Simulation summary

Within HSE, V_O–S complex near the a-HfO2/a-In2O3 interface (2.4 Å into the a-In2O3 from interface 1) (remark: one site in one model; a lower structure may be missing; the passivant doesn't stay bonded at the defect; a nearby site is lower; a lower state of another sort isn't counted; includes a wider rearrangement of the stack; not checked against measurements) is found to have a passivation reaction energy (negative if exothermic) exchanging atoms with orthorhombic S8 (Fermi level at mid-gap of amorphous In2O3) of -3.67 eV and a passivation reaction energy (negative if exothermic) from H2S, releasing H2 (Fermi level at mid-gap of amorphous In2O3) of -3.24 eV.

Within HSE, V_O–S complex near the a-La2O3/a-SiO2 interface (0.5 Å into the a-La2O3 from interface 1) (remark: one site in one model; not checked against measurements) is found to have a passivation reaction energy (negative if exothermic) exchanging atoms with orthorhombic S8 (Fermi level at mid-gap of amorphous La2O3) of -2.23 eV and a passivation reaction energy (negative if exothermic) from H2S, releasing H2 (Fermi level at mid-gap of amorphous La2O3) of -1.81 eV.